Al5As4Bi (I-4); DFT-r2SCAN; harmonic mean of the directional hole effective masses: 0.234 mₑ; arithmetic mean of the Voigt and Reuss shear moduli: 40.70 GPa; VRH-averaged elastic modulus E: 102.0 GPa; elastic stiffness coefficient c11: 114.6 GPa; elastic stiffness coefficient c12: 41.15 GPa